r2SCAN+rVV10 run on monoclinic CoNiCu₃ (No. 8) finished: electronic density of states near the Fermi level (within about 0.4 eV) = 0.633 states/eV per atom, electron spin polarization in an energy window around EF = -42.65 %, maximum local spin moment = 1.932 μB
rMS-RPBEl run on tetragonal SrCa₂Au (No. 99), neutral antisite gold on the calcium sublattice (next to 4 Au, 8 Ca and 1 Sr), 32 atoms/cell finished: electronic density of states near the Fermi level (within about 0.4 eV) = 0.823 states/eV per atom
HSE06+D3(BJ) run on orthorhombic Mo₃ReS₄Se₄ (No. 25) finished: electronic density of states near the Fermi level (within about 0.4 eV) = 0.176 states/eV per atom
r2SCAN+SOC run on tetragonal HfNi₆Sn (No. 123) (remark: doubtful: the average over energy may be far from the value at the Fermi level itself, and can even change the other way) finished: electronic density of states near the Fermi level (within about 0.4 eV) = 0.568 states/eV per atom